DFT results

At the r²SCAN level, tetragonal Mn-Pd-Zn compound MnPd3Zn4 (P4/mmm, no. 123) shows a lattice parameter a of 3.138 Å, a lattice constant c of 11.46 Å, a density ρ of 9.348 g/cm3, an average distance from each atom to its closest neighbor of 2.629 Å and an average distance between Mn and its 14 nearest neighbours of 2.816 Å.

According to DD-RSH-CAM, orthorhombic ordered In0.75Al0.25N (Amm2, no. 38) has a theoretical widest band gap in the vicinity of the Fermi level of 1.274 eV and a theoretical HOMO-LUMO gap of 1.274 eV.

According to r²SCAN, Mg-site Mo (Mo_Mg) in CaIrO3-type MgGeO3 (1 in 6) (remark: doubtful: the moment doesn't fit the electron count, so bands are partly filled on this k-mesh) has a total magnetization of the cell of 2.375 μB and a largest on-site spin moment of 1.501 μB.

At the GGA-PBEsol level, orthorhombic Ca-Ga-Sn compound CaGa2Sn (001) (Pnma, no. 62) (11.3 Å film) (remark: doubtful) shows a density of electronic states g(E) within roughly 0.2 eV on either side of the Fermi level of 0.429 states/eV per atom.

According to PBEsol+D3(BJ), Zn substituting for Hg in Cd2Hg2SeTe3 (P-4m2) (1 in 8) (remark: doubtful: it includes the strain energy of another functional's geometry) has a substitution energy E_sub of -0.2 eV.

According to r²SCAN, tetragonal Rh-Cu-Al compound Rh3CuAl2 (P4/mmm, no. 123) has a lattice parameter a of 2.968 Å and a lattice constant c of 8.875 Å.

According to HSE, Ti-site Hf (Hf_Ti) (site 2 of 2) in Ni3Ti-type TiPt3 (1 in 8) has a substitution energy E_sub of -0.9 eV.

At the vdW-DF-C09 level, a neutral native La interstitial (La_i) in tetragonal LaNiGe (lanthanum nickel germanide) (P4/nmm, no. 129) (24-atom cell) shows a density of electronic states g(E) within roughly 0.4 eV on either side of the Fermi level of 0.749 states/eV per atom.

At the BLYP level, beta-Be3N2 (10-10) (9.8 Å film) (remark: doubtful: it includes the strain energy of another functional's geometry) shows a surface energy σ of 1.4 J/m2.

At the GGA-PBEsol level, monoclinic Mg-Y-Ga compound Mg2YGa4 (C2/c, no. 15) (remark: without LO-TO splitting) shows a highest-frequency Γ mode without LO–TO splitting of 279 1/cm.

According to HSE, monoclinic Ti6C5O (010) (C2/m, no. 12) (9.1 Å film) has a vacuum work function of 4.0 eV.

At the r²SCAN level, Te-site Sb (Sb_Te) in trigonal Zn3S2Te (P3m1, no. 156) (1 in 4) (remark: doubtful: the moment doesn't fit the electron count, so bands are partly filled on this k-mesh) shows a total magnetization of the cell of 0.556 μB and a largest on-site spin moment of 0.134 μB.

According to HSE, tetragonal Fr4OCl2 (100) (I4/mmm, no. 139) (14.5 Å film) has a surface energy σ of 0.1 J/m2.

According to GGA-PBEsol, In2AlGaP2As2 (P2) has an isotropic aggregate VS of 2.770 km s⁻¹ and a Debye temperature derived from elastic moduli of 318.5 K.

According to PET-OMAD-S (machine-learned potential), hexagonal La-Ag-In compound LaAg3In2 (P6_3/mmc, no. 194) has an arithmetic mean of the Voigt and Reuss shear moduli of 14.20 GPa, a Young's modulus E in the Hill approximation of 39.96 GPa, a C11 of 101.0 GPa, a C12 of 73.99 GPa, a C13 of 50.14 GPa and a C33 of 98.80 GPa.

At the TM level, a (100)-oriented surface of tetragonal LaRu2Ge2 (lanthanum ruthenium germanide) (I4/mmm, no. 139) (6.4 Å film) shows a density of electronic states g(E) within roughly 0.2 eV on either side of the Fermi level of 0.772 states/eV per atom.

At the r2SCAN+SOC level, rhombohedral Pt-Cu-Zn compound Pt2CuZn (R-3m, no. 166) shows a density of electronic states g(E) within roughly 0.2 eV on either side of the Fermi level of 0.473 states/eV per atom and an average Fermi velocity of 6.785 10⁵ m/s.

At the r2SCAN+rVV10 level, a (100)-oriented surface of monoclinic ScInCrF6 (scandium indium chromium fluoride) (C2, no. 5) (8.7 Å film) (remark: doubtful: it includes the strain energy of another functional's geometry) shows a surface energy σ of 0.4 J/m2.

According to HSE, Lu5ScIrO12 (P1) has a density ρ of 9.046 g/cm3, an average distance from each atom to its closest neighbor of 2.041 Å, a lattice parameter a of 6.216 Å, a lattice parameter b of 6.310 Å, a lattice constant c of 6.356 Å and an average distance between Sc and its 6 nearest neighbours of 2.158 Å.

According to GGA-PBEsol, Y-site Zr (Zr_Y) (site 1 of 3) in tetragonal Y-Ag compound Y5Ag (P4/mmm, no. 123) (1 in 20) has a density of electronic states g(E) within roughly 0.4 eV on either side of the Fermi level of 1.381 states/eV per atom.

According to HISS, orthorhombic Ti-Nb-Ir compound Ti5NbIr6 (Immm, no. 71) has a density of electronic states g(E) within roughly 0.4 eV on either side of the Fermi level of 0.332 states/eV per atom.

At the MS1 level, a (101)-oriented surface of tetragonal Hf3Ge2 (hafnium germanide) (P4/mbm, no. 127) (9.7 Å film) shows a density of electronic states g(E) within roughly 0.2 eV on either side of the Fermi level of 0.804 states/eV per atom.

According to r²SCAN, hexagonal K6AsBi (11-20) (P-6m2, no. 187) (14.9 Å film) has an average distance from each atom to its closest neighbor of 3.402 Å, a slab thickness between the outermost nuclei of 12.95 Å and a shortest interatomic contact of 3.222 Å.

At the HSE level, Cl-site Br (Br_Cl) in a sheet of LiO2Cl (1 in 8) (remark: doubtful) shows an electron affinity (EA) of 1.3 eV.